Calculated properties

- V2CuPtPd12 [I4/mmm]: BEEF-vdW density of states within about 0.4 eV of the Fermi level 1.023 states/eV per atom
- NbVP [P31m]: r2SCAN+rVV10 density of states within about 0.4 eV of the Fermi level 0.597 states/eV per atom
- HfTaS2Se2 [P-3m1]: HSE03 density of states within about 0.4 eV of the Fermi level 0.287 states/eV per atom
- BaSO4 (100) surface [Pnma], film thickness 13.3 Å: HSE06 ionization energy 6.29 eV